Calculated properties

## RbCdSbBr5Cl (P1)
optPBE-vdW results
remark: doubtful: it relaxed to a cell whose proportions differ from the given one's by over 8%
mh* (harmonic average over directions): 3.841 m_0
alloy formation enthalpy from the P312 parent compounds RbCdSbCl6 and RbCdSbBr6: -1.288 meV/atom

## AgNi2GaF8 (Cmmm)
WC results
remark: doubtful
mh* (harmonic average over directions): 2.857 m_0